Calculated properties

Pt₂Cl₅F₃ in Cm, No. 8 | PBEsol | formation energy -0.74 eV/atom
Y₆AsPSe₄ in C2/m, No. 12 | AM05 (remark: doubtful: it includes the strain energy of another functional's geometry) | formation energy -1.78 eV/atom
Cu2CdSiS2Te2 in Fmm2 | LAK (remark: doubtful: it includes the strain energy of another functional's geometry) | formation energy -0.43 eV/atom
BaSnF₆ (barium hexafluorostannate) in R-3m, No. 166 | PET-MAD-S 1.6 (machine-learned potential) | formation energy -3.39 eV/atom
Zr₄Ag₃In in P4/mmm, No. 123 | r2SCAN | formation energy -0.11 eV/atom
Cd₆SeS₅ in P-62m, No. 189 | LDA | formation energy -0.65 eV/atom
Ca3NiAl3Si2 in P-62m | MACE-MPA-0 (machine-learned potential) | formation energy -0.46 eV/atom
LiNaGa₂S₄ in I-4, No. 82 | revTPSS | formation energy -1.00 eV/atom
Cs2RbNa3As2 in R-3m | LDA | formation energy -0.35 eV/atom
Mo4ZrN4 in I4/m | LDA (remark: doubtful: it includes the strain energy of another functional's geometry) | formation energy -0.86 eV/atom
CaNiCN in P4/nmm | PBEsol | formation energy -0.59 eV/atom
CaGaSiN in P4/nmm, No. 129 | TPSS | formation energy -0.55 eV/atom
Y3LuGa2B2 in Cm | HSE06 | formation energy -0.40 eV/atom
In₂Ga₃AlAs₆ in P-4m2, No. 115 | SG4 | formation energy -0.22 eV/atom
LiTaO₂ in P6₃/mmc, No. 194 | MACE-MPA-0 (machine-learned potential) | formation energy -2.42 eV/atom
PbLaS₂F in P4/nmm, No. 129 | r²SCAN+SOC | formation energy -1.99 eV/atom